DFT results

hexagonal WMo₂Se₂Te₄ in P6̄m2 by OFR2 (remark: doubtful: it includes the strain energy of another functional's geometry) → ΔH_f -0.37 eV/atom
UAg2Si2 in P4/nmm by mBEEF (remark: doubtful: it includes the strain energy of another functional's geometry) → ΔH_f 0.20 eV/atom
In2ZrSe3 in P21/m by GGA-PBEsol (remark: doubtful: it includes the strain energy of another functional's geometry) → ΔH_f -0.80 eV/atom
monoclinic Pt₂NbS₆ in C2/m by r²SCAN+rVV10 (remark: doubtful: it includes the strain energy of another functional's geometry) → ΔH_f -0.64 eV/atom
rhombohedral SmOF by r²SCAN (remark: doubtful: it includes the strain energy of another functional's geometry) → ΔH_f -3.95 eV/atom
Hg5ZnS3Se3 in P3m1 by r²SCAN (remark: doubtful) → ΔH_f -0.31 eV/atom
monoclinic Ga₄NP₂As in Cm by r²SCAN → ΔH_f -0.39 eV/atom
TaWCo9Cu in R3m by GGA-PBEsol → ΔH_f -0.01 eV/atom
trigonal SnGeO₃ in P3̄1m by r²SCAN+rVV10 → ΔH_f -1.45 eV/atom
monoclinic CuCdAlS₃ in Cm by r²SCAN → ΔH_f -0.89 eV/atom
cubic Ba₂NbMoO₆ in Fm3̄m by DFT-LDA (remark: not the ground state; doubtful: it includes the strain energy of another functional's geometry) → ΔH_f -3.11 eV/atom
orthorhombic Ta₂Co₃NiSi₄ in C222 by WC (remark: doubtful: it includes the strain energy of another functional's geometry) → ΔH_f -0.53 eV/atom
tetragonal VFe₂Al in P4/mmm by TPSS (remark: doubtful: it includes the strain energy of another functional's geometry) → ΔH_f -0.40 eV/atom
orthorhombic Cu₆Pd₂Sn₃Sb in Pmm2 by MACE-MPA-0 (machine-learned potential) → ΔH_f -0.02 eV/atom
cubic Pt₂Au in Fd3̄m by r²SCAN+SOC → ΔH_f 0.22 eV/atom
orthorhombic CoPtNi₃Al₃ in Amm2 by GGA-PBEsol → ΔH_f -0.52 eV/atom
orthorhombic Mn₆WFe in Amm2 by GGA-PBEsol (remark: doubtful) → ΔH_f 0.09 eV/atom
tetragonal CsRbPtH₄ in I4̄m2 by GGA-PBEsol → ΔH_f -0.41 eV/atom
trigonal NaBaVF₆ in P312 by r²SCAN → ΔH_f -3.56 eV/atom
La2Mo2Al2C in C2/m by MS0 (remark: doubtful: it includes the strain energy of another functional's geometry) → ΔH_f -0.20 eV/atom
rhombohedral CsYbO₂ in R3̄m by MACE-MPA-0 (machine-learned potential) (remark: doubtful: it relaxed to a cell whose proportions differ from the given one's by over 8%) → ΔH_f -1.98 eV/atom
monoclinic CdAsP in C2 by r²SCAN → ΔH_f 0.12 eV/atom
WMoSeTe3 in P3m1 by SCAN+rVV10 → ΔH_f -0.24 eV/atom
In2BiSe in R-3m by MACE-MPA-0 (machine-learned potential) → ΔH_f -0.18 eV/atom
cubic TaPt₇ in Fm3̄m by GGA-PBEsol → ΔH_f -0.33 eV/atom
trigonal Bi₃RuAl₂O₉ in P3̄m1 by r²SCAN → ΔH_f -1.72 eV/atom
monoclinic Ba₄Mo₂SO₇ in C2/m by HSE → ΔH_f -2.18 eV/atom
TaAsSe in P4/nmm by GGA-PBEsol → ΔH_f -0.25 eV/atom
Fe7Co in I4/mmm by r²SCAN → ΔH_f -0.07 eV/atom
orthorhombic CaHfSe₃ in Amm2 by GGA-PBEsol → ΔH_f -1.33 eV/atom
TlCu2BiCl6 in R-3 by r²SCAN → ΔH_f -0.91 eV/atom
monoclinic K₂N₂Cl in C2/m by r²SCAN → ΔH_f -1.00 eV/atom